Simulation summary

| formula | case | method | remark | result |
|---|---|---|---|---|
| regular Si-Si bond with added F near the interface of SiO2 on Si(001) | 0.2 Å into the amorphous SiO2 from interface 2 | HSE06 | one site in one model | integrated spin density in charge state +1 0.00 μB; shortest bond length of the F atom, to Si, charge state +1 1.683 angstrom; IAO-based partial atomic charge on F at total charge +1 -0.45 e |
| O vacancy with 2 added H near the a-SiO$_2$/a-InGaZnO$_4$ interface (model 2) | 1.8 Å into the amorphous SiO2 from interface 2 | HSE06 | one site in one model | integrated spin density in charge state +1 1 μB; largest Hirshfeld atomic magnetic moment, on H, in charge state +1 0.22 μB |
| a Si vacancy near the interface of SiO2 on the polar faces of 4H-SiC | 3.8 Å into the 4H-SiC from interface 2, the C face, (000-1), of 4H-SiC against SiO2, at a site bonded to 4 C | HSE06 | one site in one model | integrated spin density in charge state -1 3 μB; closest C–C distance across the vacancy at charge -1 3.31 angstrom; largest Hirshfeld atomic magnetic moment, on C, in charge state -1 0.51 μB |
| V_O with added S near the a-Al$_2$O$_3$/a-InGaZnO$_4$ interface | 2.4 Å into the amorphous InGaZnO4 from interface 1 | HSE06 | one site in one model | integrated spin density in charge state +2 0.00 μB; shortest bond length of the S atom, to O, charge state +2 1.655 angstrom; IAO-based partial atomic charge on S at total charge +2 0.19 e |